Calculated properties

Q: What does optB88-vdW give for AlFe2Hf [Immm]?
A: The magnetic moment is 0.21 μB/atom.

Q: What does r2SCAN meta-GGA give for a (100)-oriented surface of ZnPt5Mn2 [Pbam] (slab thickness = 5.4 Å)?
A: The magnetic moment is 1.14 μB/atom.